First-principles data

At the rev-vdW-DF2 level, the sublimation Hf2(dmap)2(OiPr)6(s) → Hf2(dmap)2(OiPr)6(g) (molecular crystal, P-1, Z = 2 per primitive cell, hypothetical packing taken from the Zr analogue, ordered model of a disordered structure) (remark: this method missed its lab check on differences between like compounds; this functional's sublimation energies depend on the pseudopotentials) shows an electronic sublimation energy (no vibrational corrections) of 164.0 kJ/mol, a Δ_subH at 298 K (approximated by static Δ_subE − 2RT) of 159.0 kJ/mol, an energy required to separate the crystal into isolated molecules frozen at their crystal geometry of 170.9 kJ/mol and a single-molecule energy change on optimisation in vacuo from the solid-state geometry of -6.9 kJ/mol.
According to rev-vdW-DF2, solid Hf(C9H18NO)3(NMe2) (C9H18NO has SMILES CC(C)(C)N=C([O-])C(C)(C)C) (molecular crystal, P21/c, Z = 4 per primitive cell, hypothetical packing taken from the Zr analogue, ordered model of a disordered structure) (remark: this method missed its lab check on differences between like compounds; this functional's sublimation energies depend on the pseudopotentials) has an electronic sublimation energy (no vibrational corrections) of 157.4 kJ/mol, a Δ_subH at 298 K (approximated by static Δ_subE − 2RT) of 152.5 kJ/mol, an energy required to separate the crystal into isolated molecules frozen at their crystal geometry of 170.2 kJ/mol and a single-molecule energy change on optimisation in vacuo from the solid-state geometry of -12.8 kJ/mol.
At the rev-vdW-DF2 level, solid Nb(dmamp)2(NtBu)Cl (molecular crystal, sp. gr. P21/c, Z(primitive) = 4, assumed isotypic with the Ta analogue) (remark: this method missed its lab check on differences between like compounds; this functional's sublimation energies depend on the pseudopotentials) shows an electronic sublimation energy (no vibrational corrections) of 123.7 kJ/mol, a Δ_subH at 298 K (approximated by static Δ_subE − 2RT) of 118.7 kJ/mol, an energy required to separate the crystal into isolated molecules frozen at their crystal geometry of 129.5 kJ/mol and a single-molecule energy change on optimisation in vacuo from the solid-state geometry of -5.8 kJ/mol.
According to r2SCAN+rVV10//rev-vdW-DF2, solid Zn(C7H10N2)(acac)2 (C7H10N2 has SMILES CN(C)c1ccncc1) (molecular crystal, space group Fdd2, 2 formula units per primitive cell) (remark: the same calculation in rev-vdW-DF2 missed its lab check on differences between like compounds) has an electronic sublimation energy (no vibrational corrections) of 207.3 kJ/mol and a Δ_subH at 298 K (approximated by static Δ_subE − 2RT) of 202.3 kJ/mol.